Q: What does r2SCAN meta-GGA give for cubic LuPd<sub>7</sub> in Fm-3m?
A: The crystallographic density D<sub>x</sub> is 12.15 g/cm^3, the decomposition energy ΔE<sub>d</sub> (compound minus competing phases) is 6 meV per atom, the atomisation energy per atom is 4.59 eV atom⁻¹ and the Fermi-level density of states is 0.91 per eV per atom.

Task: estimate the DFT (PBEsol) result for tetragonal PdTl<sub>2</sub> in I4/mcm.
Answer: crystallographic density D<sub>x</sub> 13.15 g/cm^3, decomposition energy ΔE<sub>d</sub> (compound minus competing phases) -8 meV per atom and Fermi-level density of states 0.40 per eV per atom

Q: What does r2SCAN+rVV10 give for cubic Sc<sub>3</sub>AsS<sub>3</sub> in Pm-3m?
A: The crystallographic density D<sub>x</sub> is 3.54 g/cm^3, the decomposition energy ΔE<sub>d</sub> (compound minus competing phases) is 140 meV per atom and the atomisation energy per atom is 5.46 eV atom⁻¹.

Q: What does r2SCAN meta-GGA give for hexagonal Hf<sub>5</sub>Tl<sub>2</sub>B<sub>8</sub> in P-6m2?
A: The crystallographic density D<sub>x</sub> is 12.18 g/cm^3, the decomposition energy ΔE<sub>d</sub> (compound minus competing phases) is 36 meV per atom, the atomisation energy per atom is 6.52 eV atom⁻¹ and the Fermi-level density of states is 0.31 per eV per atom.

Q: What does r2SCAN+rVV10 give for rhombohedral Sr<sub>2</sub>N in R-3m?
A: The crystallographic density D<sub>x</sub> is 3.57 g/cm^3, the decomposition energy ΔE<sub>d</sub> (compound minus competing phases) is -94 meV per atom, the atomisation energy per atom is 3.61 eV atom⁻¹ and the Fermi-level density of states is 0.29 per eV per atom.
In the lab, it shows a density of 3.547 g/cm³ (X-ray).

Q: What does r2SCAN+rVV10 give for monoclinic CsRbSnTeS<sub>2</sub> in C2/m?
A: The crystallographic density D<sub>x</sub> is 3.87 g/cm^3 and the atomisation energy per atom is 3.30 eV atom⁻¹.

Task: estimate the r2SCAN meta-GGA result for GaSi6P in R3m.
Answer: crystallographic density D<sub>x</sub> 2.77 g/cm^3, decomposition energy ΔE<sub>d</sub> (compound minus competing phases) 97 meV per atom and atomisation energy per atom 4.31 eV atom⁻¹

Q: What does r2SCAN+rVV10 give for monoclinic LiLu<sub>2</sub>CuSe<sub>4</sub> in Pm?
A: The crystallographic density D<sub>x</sub> is 6.76 g/cm^3, the decomposition energy ΔE<sub>d</sub> (compound minus competing phases) is 35 meV per atom and the atomisation energy per atom is 4.81 eV atom⁻¹.